DFT results

formula & space group & case & functional & remark & result \\
\hline
α′-CoFe & - & - & MEAM (force field) & without LO-TO splitting & top zone-centre optical mode 287 1/cm \\
TaPtS2Se2 & P-3m1 & +1% biaxial strain in the (0001) plane & PBE+D3(BJ) & - & electronic DOS in a window of about ±0.2 eV centered on the Fermi energy 0.348 states/eV per atom; E_strained − E_unstrained 2.217 meV/atom; mean in-plane stress σ_∥ (positive = tensile) 1.847 GPa \\
WTaS3Se & P3m1 & on the lattice of WReS3Se & PBE+D3(BJ) & - & electronic DOS in a window of about ±0.2 eV centered on the Fermi energy 0.534 states/eV per atom \\
double perovskite Ba2LuNbO6 & - & - & PBE & - & lowest optical phonon frequency at Γ (imaginary shown as negative) -65.83 1/cm; average electronic part of the relative permittivity 4.900; n_∞ (orientational average) 2.214; birefringence Δn (n_e − n_o) 0.000 \\
VPtTe4 & P2/m & - & LDA (VWN) & - & magnetization M 0.3 μB per atom \\
InGaZnO4 & R3m & -0.5% uniaxial strain along [11-20] & PBE & - & cell volume per atom 12 Å³ per atom \\
Ga6AlP2As5 & R3m & under uniaxial strain of +2% in the [0001] direction, other dimensions fixed & LDA & - & effective mass of electrons 0.04 m₀ \\
HfTaC2 & P4/mmm & - & TPSS & - & theoretical E_gap 0.0 eV \\